Calculated properties

Task: estimate the r²SCAN result for monazite-type PuPO₄.
Answer: √⟨u²⟩ per Cartesian component for Pu at 298 K 0.069 Å, √⟨u²⟩ per Cartesian component for P at 298 K 0.065 Å and √⟨u²⟩ per Cartesian component for O at 298 K 0.091 Å

Q: What does r²SCAN give for In(SeO₃)F (space group P1̄)?
A: The √⟨u²⟩ per Cartesian component for In at 298 K is 0.085 Å, the √⟨u²⟩ per Cartesian component for Se at 298 K is 0.093 Å, the √⟨u²⟩ per Cartesian component for O at 298 K is 0.119 Å and the √⟨u²⟩ per Cartesian component for F at 298 K is 0.132 Å.

Q: What does r²SCAN+rVV10 give for MnGaAlSe4 (space group I-4)?
A: The √⟨u²⟩ per Cartesian component for Mn at 298 K is 0.118 Å, the √⟨u²⟩ per Cartesian component for Ga at 298 K is 0.108 Å, the √⟨u²⟩ per Cartesian component for Al at 298 K is 0.102 Å and the √⟨u²⟩ per Cartesian component for Se at 298 K is 0.106 Å.

Q: What does r²SCAN+U give for MgMnP₄O₁₂ (space group C2/c)?
A: The √⟨u²⟩ per Cartesian component for Mg at 298 K is 0.083 Å, the √⟨u²⟩ per Cartesian component for Mn at 298 K is 0.083 Å, the √⟨u²⟩ per Cartesian component for P at 298 K is 0.077 Å and the √⟨u²⟩ per Cartesian component for O at 298 K is 0.105 Å.

Task: estimate the r²SCAN+U result for BaLa₃Ti₄O₁₂ (space group P1).
Answer: √⟨u²⟩ per Cartesian component for Ba at 298 K 0.073 Å, √⟨u²⟩ per Cartesian component for La at 298 K 0.079 Å, √⟨u²⟩ per Cartesian component for Ti at 298 K 0.061 Å and √⟨u²⟩ per Cartesian component for O at 298 K 0.086 Å

Task: estimate the r²SCAN result for Cu₂BS₃ (space group Cc).
Answer: √⟨u²⟩ per Cartesian component for Cu at 298 K 0.098 Å, √⟨u²⟩ per Cartesian component for B at 298 K 0.083 Å and √⟨u²⟩ per Cartesian component for S at 298 K 0.079 Å

Q: What does r²SCAN give for SrY₂Si₃O₁₀ (space group P1̄)?
A: The √⟨u²⟩ per Cartesian component for Sr at 298 K is 0.087 Å, the √⟨u²⟩ per Cartesian component for Y at 298 K is 0.072 Å, the √⟨u²⟩ per Cartesian component for Si at 298 K is 0.067 Å and the √⟨u²⟩ per Cartesian component for O at 298 K is 0.090 Å.

Task: estimate the r²SCAN result for EuGaSn (space group P6₃/mmc).
Answer: √⟨u²⟩ per Cartesian component for Eu at 298 K 0.106 Å, √⟨u²⟩ per Cartesian component for Ga at 298 K 0.112 Å and √⟨u²⟩ per Cartesian component for Sn at 298 K 0.100 Å

Q: What does r²SCAN+U give for MgMn₃O₇ (space group R3̄)?
A: The √⟨u²⟩ per Cartesian component for Mg at 298 K is 0.083 Å, the √⟨u²⟩ per Cartesian component for Mn at 298 K is 0.067 Å and the √⟨u²⟩ per Cartesian component for O at 298 K is 0.079 Å.

Task: estimate the r²SCAN result for Pr₃Si₂S₈I (space group C2/c).
Answer: √⟨u²⟩ per Cartesian component for Pr at 298 K 0.097 Å, √⟨u²⟩ per Cartesian component for Si at 298 K 0.089 Å, √⟨u²⟩ per Cartesian component for S at 298 K 0.101 Å and √⟨u²⟩ per Cartesian component for I at 298 K 0.143 Å

Q: What does r²SCAN+U give for YCoTeO₆ (space group P3̄1c)?
A: The √⟨u²⟩ per Cartesian component for Y at 298 K is 0.067 Å, the √⟨u²⟩ per Cartesian component for Co at 298 K is 0.055 Å, the √⟨u²⟩ per Cartesian component for Te at 298 K is 0.053 Å and the √⟨u²⟩ per Cartesian component for O at 298 K is 0.074 Å.

Q: What does r²SCAN+U give for CaCoP4O12 (space group C2/c)?
A: The √⟨u²⟩ per Cartesian component for Ca at 298 K is 0.096 Å, the √⟨u²⟩ per Cartesian component for Co at 298 K is 0.088 Å, the √⟨u²⟩ per Cartesian component for P at 298 K is 0.089 Å and the √⟨u²⟩ per Cartesian component for O at 298 K is 0.119 Å.

Task: estimate the r²SCAN+rVV10 result for VTe₂ (space group C2/m).
Answer: √⟨u²⟩ per Cartesian component for V at 298 K 0.117 Å and √⟨u²⟩ per Cartesian component for Te at 298 K 0.099 Å

Q: What does r²SCAN+rVV10 give for CsAuS (space group Cmcm)?
A: The √⟨u²⟩ per Cartesian component for Cs at 298 K is 0.175 Å, the √⟨u²⟩ per Cartesian component for Au at 298 K is 0.160 Å and the √⟨u²⟩ per Cartesian component for S at 298 K is 0.177 Å.

Task: estimate the r²SCAN result for beta-Nb₂C.
Answer: √⟨u²⟩ per Cartesian component for Nb at 298 K 0.054 Å and √⟨u²⟩ per Cartesian component for C at 298 K 0.062 Å

Task: estimate the r²SCAN result for Zn₄P₆N₁₂Te (space group I4̄3m).
Answer: √⟨u²⟩ per Cartesian component for Zn at 298 K 0.076 Å, √⟨u²⟩ per Cartesian component for P at 298 K 0.053 Å, √⟨u²⟩ per Cartesian component for N at 298 K 0.066 Å and √⟨u²⟩ per Cartesian component for Te at 298 K 0.078 Å

Q: What does r²SCAN+U give for GaCrO3 (space group C2/c)?
A: The √⟨u²⟩ per Cartesian component for Ga at 298 K is 0.062 Å, the √⟨u²⟩ per Cartesian component for Cr at 298 K is 0.056 Å and the √⟨u²⟩ per Cartesian component for O at 298 K is 0.071 Å.

Task: estimate the r²SCAN result for ZrIn₂ (space group I4₁/amd).
Answer: √⟨u²⟩ per Cartesian component for Zr at 298 K 0.077 Å and √⟨u²⟩ per Cartesian component for In at 298 K 0.085 Å

Task: estimate the r²SCAN result for Na₂PdSe₂ (space group Cmc2₁).
Answer: √⟨u²⟩ per Cartesian component for Na at 298 K 0.156 Å, √⟨u²⟩ per Cartesian component for Pd at 298 K 0.102 Å and √⟨u²⟩ per Cartesian component for Se at 298 K 0.113 Å

Q: What does r²SCAN give for Na₂BaSi₂O₆ (space group P2₁)?
A: The √⟨u²⟩ per Cartesian component for Na at 298 K is 0.122 Å, the √⟨u²⟩ per Cartesian component for Ba at 298 K is 0.097 Å, the √⟨u²⟩ per Cartesian component for Si at 298 K is 0.083 Å and the √⟨u²⟩ per Cartesian component for O at 298 K is 0.110 Å.

Task: estimate the r²SCAN result for ordered Ba₀.₅Sr₀.₅BiO₃ (space group P2₁).
Answer: √⟨u²⟩ per Cartesian component for Ba at 298 K 0.100 Å, √⟨u²⟩ per Cartesian component for Sr at 298 K 0.097 Å, √⟨u²⟩ per Cartesian component for Bi at 298 K 0.072 Å and √⟨u²⟩ per Cartesian component for O at 298 K 0.114 Å

Q: What does r²SCAN+U give for Cs2VF6 (space group Cmcm)?
A: The √⟨u²⟩ per Cartesian component for Cs at 298 K is 0.142 Å, the √⟨u²⟩ per Cartesian component for V at 298 K is 0.116 Å and the √⟨u²⟩ per Cartesian component for F at 298 K is 0.165 Å.

Task: estimate the r²SCAN result for diamond (C).
Answer: √⟨u²⟩ per Cartesian component for C at 298 K 0.042 Å

Task: estimate the r²SCAN+rVV10 result for pyrite-type MnTe₂.
Answer: √⟨u²⟩ per Cartesian component for Mn at 298 K 0.115 Å and √⟨u²⟩ per Cartesian component for Te at 298 K 0.099 Å

Q: What does r²SCAN+U give for brownmillerite-type Sr₂Fe₂O₅ (space group Ima2)?
A: The √⟨u²⟩ per Cartesian component for Sr at 298 K is 0.084 Å, the √⟨u²⟩ per Cartesian component for Fe at 298 K is 0.081 Å and the √⟨u²⟩ per Cartesian component for O at 298 K is 0.089 Å.

Task: estimate the r²SCAN+rVV10 result for orthorhombic SiS₂ (space group Ibam).
Answer: √⟨u²⟩ per Cartesian component for Si at 298 K 0.148 Å and √⟨u²⟩ per Cartesian component for S at 298 K 0.166 Å

Task: estimate the r²SCAN result for NaLiSiF₆ (space group P312).
Answer: √⟨u²⟩ per Cartesian component for Na at 298 K 0.119 Å, √⟨u²⟩ per Cartesian component for Li at 298 K 0.130 Å, √⟨u²⟩ per Cartesian component for Si at 298 K 0.094 Å and √⟨u²⟩ per Cartesian component for F at 298 K 0.119 Å

Q: What does r²SCAN give for MgTiNi2Bi2 (space group I-42d)?
A: The √⟨u²⟩ per Cartesian component for Mg at 298 K is 0.094 Å, the √⟨u²⟩ per Cartesian component for Ti at 298 K is 0.075 Å, the √⟨u²⟩ per Cartesian component for Ni at 298 K is 0.079 Å and the √⟨u²⟩ per Cartesian component for Bi at 298 K is 0.073 Å.

Q: What does r²SCAN+U give for LuTiO₃ (space group Pnma)?
A: The √⟨u²⟩ per Cartesian component for Lu at 298 K is 0.071 Å, the √⟨u²⟩ per Cartesian component for Ti at 298 K is 0.060 Å and the √⟨u²⟩ per Cartesian component for O at 298 K is 0.080 Å.

Q: What does r²SCAN give for MgAgP (space group F-43m)?
A: The √⟨u²⟩ per Cartesian component for Mg at 298 K is 0.105 Å, the √⟨u²⟩ per Cartesian component for Ag at 298 K is 0.131 Å and the √⟨u²⟩ per Cartesian component for P at 298 K is 0.094 Å.

Q: What does r²SCAN give for YHfSbO₆ (space group P3̄1c)?
A: The √⟨u²⟩ per Cartesian component for Y at 298 K is 0.069 Å, the √⟨u²⟩ per Cartesian component for Hf at 298 K is 0.067 Å, the √⟨u²⟩ per Cartesian component for Sb at 298 K is 0.058 Å and the √⟨u²⟩ per Cartesian component for O at 298 K is 0.078 Å.

Task: estimate the r²SCAN result for SrAu₂P₄ (space group Fddd).
Answer: √⟨u²⟩ per Cartesian component for Sr at 298 K 0.147 Å, √⟨u²⟩ per Cartesian component for Au at 298 K 0.118 Å and √⟨u²⟩ per Cartesian component for P at 298 K 0.116 Å